r²SCAN+rVV10 gives Ti5Rh4Pb2 (I4/mmm, #139) a D_calc of 9.06 g/cm^3, a cohesive energy Ec of 5.44 eV per atom and a total density of states (TDOS) at EF of 0.63 per eV per atom.

r²SCAN gives BaMgPt (P4/nmm, #129) a D_calc of 7.26 g/cm^3, an energy relative to competing phases of -20 meV per atom, a cohesive energy Ec of 3.90 eV per atom and a total density of states (TDOS) at EF of 0.28 per eV per atom.

r²SCAN gives PdAl12 (Cmmm) a D_calc of 3.37 g/cm^3, an energy relative to competing phases of 38 meV per atom, a cohesive energy Ec of 3.75 eV per atom and a total density of states (TDOS) at EF of 0.33 per eV per atom.

GGA-PBEsol predicts that CaBiO2Br (Cmmm, #65) has a D_calc of 6.17 g/cm^3.

r²SCAN gives DyAcSi (Pnma, #62) a D_calc of 7.80 g/cm^3, an energy relative to competing phases of 46 meV per atom and a total density of states (TDOS) at EF of 0.54 per eV per atom.

r²SCAN predicts that TiMoB4 (Immm, #71) has a D_calc of 6.04 g/cm^3, an energy relative to competing phases of 42 meV per atom, a cohesive energy Ec of 6.57 eV per atom and a total density of states (TDOS) at EF of 0.30 per eV per atom.

r²SCAN gives MoB2P4 (P63/mmc, #194) a D_calc of 4.21 g/cm^3 and a cohesive energy Ec of 4.96 eV per atom.

r²SCAN gives Er2NiSn6 (Amm2, #38) a D_calc of 8.40 g/cm^3, an energy relative to competing phases of 27 meV per atom and a total density of states (TDOS) at EF of 0.22 per eV per atom.

r²SCAN predicts that Rh2FeSn (Fm-3m) has a D_calc of 10.52 g/cm^3, an energy relative to competing phases of 53 meV per atom, a cohesive energy Ec of 5.03 eV per atom and a total density of states (TDOS) at EF of 0.52 per eV per atom.

r²SCAN gives Rh7Ga8 (Pm-3m, #221) a D_calc of 10.00 g/cm^3, a cohesive energy Ec of 4.72 eV per atom and a total density of states (TDOS) at EF of 0.279 per eV per atom.

r²SCAN gives Pt6P (P4/mmm, #123) a D_calc of 18.61 g/cm^3, an energy relative to competing phases of 22 meV per atom, a cohesive energy Ec of 5.55 eV per atom and a total density of states (TDOS) at EF of 0.65 per eV per atom.

r²SCAN gives HoPdCu4 (Cmmm, #65) a D_calc of 9.76 g/cm^3 and a total density of states (TDOS) at EF of 0.427 per eV per atom.

r²SCAN predicts that Th3Al6H (P3m1) has a D_calc of 6.81 g/cm^3, a cohesive energy Ec of 4.63 eV per atom and a total density of states (TDOS) at EF of 0.475 per eV per atom.

r²SCAN gives RaBaPt2P2 (P-3m1, #164) a D_calc of 9.09 g/cm^3, an energy relative to competing phases of 83 meV per atom, a cohesive energy Ec of 4.71 eV per atom and a total density of states (TDOS) at EF of 0.62 per eV per atom.

r²SCAN+rVV10 predicts that NaTh4Ni4 (Pmmn, #59) (no spin) has a D_calc of 9.61 g/cm^3, a cohesive energy Ec of 5.45 eV per atom and a total density of states (TDOS) at EF of 0.802 per eV per atom.

r²SCAN predicts that SrMgHfO4 (Pmc21) has a D_calc of 6.81 g/cm^3 and a cohesive energy Ec of 6.36 eV per atom.

r²SCAN+rVV10 gives Li8HgCd3Cl16 (Pm, #6) a D_calc of 3.30 g/cm^3 and a cohesive energy Ec of 3.11 eV per atom.

r²SCAN predicts that YZrNi2 (Pmmn) has a D_calc of 6.76 g/cm^3, an energy relative to competing phases of 28 meV per atom, a cohesive energy Ec of 5.17 eV per atom and a total density of states (TDOS) at EF of 0.72 per eV per atom.

GGA-PBE predicts that BaTh2N3 (P-3m1, #164) has a D_calc of 9.28 g/cm^3, an energy relative to competing phases of 0 meV per atom, a cohesive energy Ec of 6.37 eV per atom and a total density of states (TDOS) at EF of 0.27 per eV per atom.

r²SCAN gives La3PS3 (R3c, #161) a D_calc of 5.27 g/cm^3, an energy relative to competing phases of -8 meV per atom and a cohesive energy Ec of 5.76 eV per atom.

GGA-PBE gives cubic Laves phase SrAl2 a D_calc of 3.31 g/cm^3, a cohesive energy Ec of 3.08 eV per atom and a total density of states (TDOS) at EF of 0.49 per eV per atom. Experiment gives SrAl2 (orthorhombic, Imma) a density of 3.12 g/cm³.

r²SCAN+rVV10 predicts that Mg3PN (Pnma, #62) has a D_calc of 2.73 g/cm^3, an energy relative to competing phases of -32 meV per atom and a cohesive energy Ec of 3.68 eV per atom.

r²SCAN predicts that YAgSi (P-62m) has a D_calc of 6.22 g/cm^3, an energy relative to competing phases of -41 meV per atom, a cohesive energy Ec of 4.53 eV per atom and a total density of states (TDOS) at EF of 0.13 per eV per atom.

optB86b-vdW predicts that 3R-Lu2CCl2 has a D_calc of 7.15 g/cm^3 and an energy relative to competing phases of -42 meV per atom.